Calculated properties

Calculations on a lanthanum monovacancy adjacent to germanium substituting for lanthanum in A-La2O3 (charge -1, spin 1/2, about C1 symmetry, nucleus: La with 7 O at 2.35 to 2.69 Å, 2.69 Å from the atom with the most spin) with r2SCAN on HSE06 geometries (remark: this charge is never the stable one; the isotropic part lacks core polarization) yield an isotropic ¹³⁹La hyperfine coupling a of -13.4 MHz and an axial ¹³⁹La hyperfine coupling b (A∥ = a + 2b) of -1.40 MHz.

Calculations on non-centrosymmetric orthorhombic ZrO2 (Pca2_1) with a cation-site Al fraction of 12.5%, a compensating O-site vacancy fraction of 3.12% and dopant clustering on adjacent sites (unclamped Zr28Al4O62 supercell, homogeneous polarization inversion that interconverts the polar and nonpolar layers) with r2SCAN+rVV10 (remark: this method missed its lab check; real films switch at far lower fields) yield an intrinsic coercive field from the path's steepest slope (forward) of 5.6 MV/cm and an intrinsic coercive field from the path's steepest slope (backward) of 6.7 MV/cm.

Calculations on the band of the antisymmetric deformation of CH3 bonded to Al (2 modes per cell) at the reacting site after the step AlMe2(OiPr) → AlMe(OiPr)* + Me* on clean Mo(110) surface (cell area 1.1 nm²) with r2SCAN+rVV10 (remark: such values missed their lab check in r2SCAN+rVV10; the product may have lower forms) yield a harmonic wavenumber (intensity-weighted mean) of 1430 cm-1 and a harmonic wavenumber with D in place of H of 1031 cm-1.

Calculations on an O atom (bonded to 3 Ga; 3.72 Å from the defect) at an O vacancy holding one H (charge +1; as H on metal; the missing O was bonded to 2 Ga and 2 Zn; nearest metals Ga at 1.7 Å, Ga at 2.2 Å, Zn at 2.5 Å, Zn at 2.5 Å and Zn at 2.9 Å) in gallium zinc oxide (amorphous, 2 Ga per 1 Zn) with HSE06 on r2SCAN geometries (remark: such values missed their lab check; a learned potential made the glass) yield a quadrupole coupling C_Q of ¹⁷O of 5.69 MHz.